Computed values

wurtzite AlN in P63mc, Pt on Al's site, charge +2, spin 1/2, about Cs symmetry, nucleus: Al with 4 N at 1.86 to 1.90 Å, 3.23 Å from the atom with the most spin, mean of 2 alike
functional: r2SCAN on HSE06 geometries
remark: the isotropic part lacks core polarization
isotropic hyperfine parameter a for ²⁷Al: 4.00 MHz
b(²⁷Al) = (A∥ − A_iso)/2: 1.79 MHz